Computed values

detailed balance with unit sticking on optB88-vdW//rev-vdW-DF2 run on CH3CH2C(O)CHCHCCH_ads on molybdenum (110) (remark: the same calculation in rev-vdW-DF2 missed its lab check on binding energies) finished: log10 of the desorption rate constant in s⁻¹ at 200 °C = -43.0, log10 of the desorption rate constant in s⁻¹ at 300 °C = -31.9, log10 of the desorption rate constant in s⁻¹ at 400 °C = -24.1